Calculated properties

crystal & space group & functional & remark & bulk modulus [GPa] \\
\hline
Ba4La4SbAs3 & Amm2 & DFT (PBEsol) & doubtful: it relaxed to a cell whose proportions differ from the given one's by over 8% & 37 \\
CsPS$_{3}$ & Immm & DFT (PBEsol) & - & 9 \\
CoMnS3 & P21/m & r2SCAN meta-GGA & doubtful & 71 \\
Pd$_{2}$NiSb$_{6}$ & P$\bar{3}$1m & MACE-MPA-0 (machine-learned potential) & - & 77 \\
InGa$_{3}$Al$_{4}$Sb$_{7}$As & P1 & PET-OMAD-S (machine-learned potential) & - & 49 \\
Sc$_{6}$MnAs$_{2}$ & P$\bar{6}$2m & PET-OMat-S (machine-learned potential) & - & 71 \\
LiVF$_{4}$ & Cmmm & WC & - & 63 \\
Cs$_{2}$ZnSi & Cmcm & DFT (PBEsol) & - & 15 \\